Simulation summary

Rh3Co4Ru (Cm) was studied in PBEsol, where its E_f equals 0.10 eV per atom.
Within MACE-MPA-0 (machine-learned potential), Ti5Pb (No. 65) (remark: doubtful: it relaxed to a cell whose proportions differ from the given one's by over 8%) is found to have an E_f of -0.04 eV per atom.
Within SevenNet-l3i5 (machine-learned potential), TaW2S4Se2 (P3m1) (remark: doubtful: it includes the strain energy of another functional's geometry) is found to have an E_f of -0.78 eV per atom.
Sn3Ge3Se5Te (P4mm) was studied in BLYP (remark: doubtful: it includes the strain energy of another functional's geometry), where its E_f equals -0.29 eV per atom.
Ti2CoRuGe2 (Pmc21) was studied in r2SCAN+rVV10, where its E_f equals -0.61 eV per atom.
Within vdW-DF-C09, ordered Hf0.25Zr0.75P (No. 187) (remark: doubtful: it includes the strain energy of another functional's geometry) is found to have an E_f of -1.47 eV per atom.
Nb2GaC (No. 160) was studied in HSE06, where its E_f equals -0.68 eV per atom.
Within BEEF-vdW, Lu3CAs (No. 63) is found to have an E_f of -0.76 eV per atom.